DFT results

gaseous SbH2I, name: dihydridoiodoantimony; ωB97M-V//ωB97X-D3(BJ); contribution of iodine 5p atomic orbitals to the molecular orbital that loses an electron on vertical ionization: 68 %; contribution of antimony 5p atomic orbitals to the molecular orbital that loses an electron on vertical ionization: 18 %; contribution of hydrogen 1s atomic orbitals to the molecular orbital that loses an electron on vertical ionization: 6 %; contribution of antimony 5s atomic orbitals to the molecular orbital that loses an electron on vertical ionization: 6 %; root-mean-square (RMS) radius of the orbital from which the electron is removed in vertical ionization: 2.1 Å
gaseous tBuI, name: tert-butyl iodide; ωB97M-V//ωB97X-D3(BJ); contribution of iodine 5p atomic orbitals to the molecular orbital that loses an electron on vertical ionization: 96 %; root-mean-square (RMS) radius of the orbital from which the electron is removed in vertical ionization: 1.6 Å
gaseous AlF2I, name: difluoroiodoaluminium; ωB97M-V//ωB97X-D3(BJ); contribution of iodine 5p atomic orbitals to the molecular orbital that loses an electron on vertical ionization: 95 %; root-mean-square (RMS) radius of the orbital from which the electron is removed in vertical ionization: 1.5 Å
gaseous IrOI2, name: diiodooxoiridium; ωB97M-V//ωB97X-D3(BJ); contribution of iodine 5p atomic orbitals to the molecular orbital that loses an electron on vertical ionization: 64 %; contribution of iridium 5d atomic orbitals to the molecular orbital that loses an electron on vertical ionization: 35 %; root-mean-square (RMS) radius of the orbital from which the electron is removed in vertical ionization: 2.3 Å
gaseous SiClI3, name: chlorotriiodosilane; ωB97M-V//ωB97X-D3(BJ); contribution of iodine 5p atomic orbitals to the molecular orbital that loses an electron on vertical ionization: 100 %; root-mean-square (RMS) radius of the orbital from which the electron is removed in vertical ionization: 2.7 Å
gaseous SiHFBrI, name: bromofluoroiodosilane; ωB97M-V//ωB97X-D3(BJ); contribution of iodine 5p atomic orbitals to the molecular orbital that loses an electron on vertical ionization: 86 %; contribution of bromine 4p atomic orbitals to the molecular orbital that loses an electron on vertical ionization: 11 %; root-mean-square (RMS) radius of the orbital from which the electron is removed in vertical ionization: 1.9 Å